We ran evGW0@r2SCAN on Ba<sub>3</sub>Bi<sub>4</sub>Sc<sub>2</sub> (space group No. 12) (remark: doubtful: the step to a band edge, which was taken from another method's bands, may not hold here) and found that its calculated lowest direct bandgap is 1.167 eV.